Calculated properties

PBEsol run on Si: the Si(001) surface with 1 Cl and 2 F added, and 1 Si removed, structure 60e72d finished: E_rel (start = 0) = -0.23 eV